Simulation summary

LDA run on cobalt palladium arsenide CoPdAs [Pnma, No. 62] finished: lowest zone-center optical phonon frequency (negative if imaginary) = 96.33 cm^-1
LDA run on CsCl-type VRu, +2.4% uniaxial strain along [111] finished: calculated VBM–CBM gap = 0.00 eV [measured: unstrained VRu (CsCl type, Pm-3m): band gap = 0 eV (a metal, no gap)]